First-principles data

When one impact of a neutral 4 eV Xe atom on bare Pt(111) surface (incident angle 45° (0° = normal), undeflected path 1.72 Å from one Pt and 1.99 Å from a second, both in the top layer, sample at 0 K, depths referenced to the topmost host atom, negative outward) is calculated with r2SCAN molecular dynamics (remark: one trajectory, not a mean), the projectile kinetic energy at 172.7 fs is 2.32 eV, the projectile kinetic energy at 244.7 fs is 2.79 eV, the projectile kinetic energy at 304.7 fs is 2.83 eV, the projectile kinetic energy at 364.7 fs is 2.78 eV and the projectile kinetic energy at 424.7 fs is 2.74 eV.

When one impact of a neutral 8 eV He atom on bare W(100) surface (normal impact, in-plane distance from the aim point 0.70 Å for outermost-layer W and 1.57 Å for W at depth 1.5 Å, sample at 0 K, depths referenced to the topmost host atom, negative outward) is calculated with r2SCAN molecular dynamics (remark: one trajectory, not a mean), the projectile kinetic energy at 0.7 fs is 7.97 eV, the projectile kinetic energy at 4 fs is 7.91 eV, the projectile kinetic energy at 7.3 fs is 7.74 eV, the projectile kinetic energy at 10.7 fs is 6.70 eV, the projectile kinetic energy at 13.8 fs is 2.02 eV and the projectile kinetic energy at 15.9 fs is 3.90 eV.

When one impact of a neutral 5 eV H atom on clean Si(100) surface with the p(2×2) buckled-dimer reconstruction (normal impact, in-plane distance from the aim point 1.79 Å for outermost-layer Si and 0.84 Å for Si at depth 1.4 Å, sample at 0 K, depths referenced to the topmost host atom, negative outward) is calculated with r2SCAN molecular dynamics (remark: the total energy wasn't well conserved; one trajectory, not a mean), the projectile kinetic energy at 11.8 fs is 5.17 eV, the projectile kinetic energy at 13.8 fs is 5.79 eV, the projectile kinetic energy at 29.5 fs is 0.24 eV, the projectile kinetic energy at 31.3 fs is 4.13 eV, the projectile kinetic energy at 54 fs is 3.28 eV and the projectile kinetic energy at 78 fs is 2.86 eV.